Simulation summary

ilmenite CaZrO3, at zero stress by DFT (PBEsol) (remark: not checked against measurements; the ilmenite-type cell's phonons weren't tested) => energy relative to perovskite 65.4 meV per formula unit
KNbO3 (hexagonal, 4H polytype), at zero stress by r²SCAN+rVV10 (remark: not checked against measurements; the 4H hexagonal cell's phonons weren't tested) => energy relative to perovskite 526.3 meV per formula unit